According to r²SCAN+rVV10, the etch step (*Si)SiH(OH)2 + HCl(g) → *SiH + SiHCl(OH)2(g) (HCl breaking the last Si-Si back bond) on Si(111), with one H on each top Si atom (1.15 nm² cell) (remark: its k-points omit Γ, so the gap may be too wide) has a highest occupied orbital energy of the initial slab on the absolute vacuum scale of -4.89 eV, a LUMO level of the slab before the etch step (E_vac = 0) of -3.46 eV and an E_HOMO of the reacted slab (E_vac = 0, any gas product removed) of -5.05 eV.
According to r²SCAN+rVV10, the etch step (*O)2SiF(OH) + HCl(g) → (*O)2SiClF + H2O(g) (HCl replacing OH) on geminal-silanol-terminated α-quartz SiO2(0001) (9.7 OH nm⁻²) (1.44 nm² surface cell) has a highest occupied orbital energy of the initial slab on the absolute vacuum scale of -8.19 eV, a LUMO level of the slab before the etch step (E_vac = 0) of -1.93 eV, an E_HOMO of the reacted slab (E_vac = 0, any gas product removed) of -8.19 eV and a slab LUMO energy vs. vacuum after reaction, with any gas-phase product removed of -1.94 eV.